Computed values

Task: estimate the r2SCAN+rVV10 result for LaAlGe (space group I4<sub>1</sub>md, tetragonal).
Answer: theoretical density 5.66 g/cc, signed distance to the hull of all other phases (positive above) -69 meV atom⁻¹, cohesive energy per atom 4.83 eV per atom and DOS at the Fermi level 0.11 per eV per atom

Q: What does G₀W₀@r2SCAN (with r2SCAN's spin-orbit coupling added) give for monoclinic Sr2CdWO6?
A: The calculated minimum direct band gap (G0W0+SOC) is 5.11 eV and the calculated energy of the minimum direct gap above E<sub>g</sub> in G₀W₀ with SO coupling is 0.06 eV.

Q: What does DFT-r2SCAN give for Sc6GeS4 (space group Cmcm)?
A: The theoretical density is 3.79 g/cc, the signed distance to the hull of all other phases (positive above) is 14 meV atom⁻¹, the cohesive energy per atom is 5.38 eV per atom and the DOS at the Fermi level is 0.48 per eV per atom.

Task: estimate the DD-r2SCANH result for Na<sub>2</sub>MgSi<sub>2</sub>O<sub>6</sub> (space group Fdd2, orthorhombic).
Answer: calculated band gap 8.9 eV